When an O atom (neighbours Ga at 1.91 Å (which has 4 O), Zn at 1.93 Å (4 O), Zn at 2.13 Å (4 O), In at 2.18 Å (3 O); 2.52 Å from the defect) at an O vacancy (charge 0; the missing O was bonded to 3 In and 1 Zn; nearest metals In at 1.3 Å, In at 2.1 Å, Zn at 2.2 Å, In at 2.9 Å and Ga at 3.0 Å) in amorphous InGaZnO<sub>4</sub> is calculated with HSE06 ΔSCF on r²SCAN geometries (remark: not checked against measurements; a learned potential made the glass), the core-level O 1s binding-energy shift (relative to its element's mean in the defect-free film) is 0.26 eV.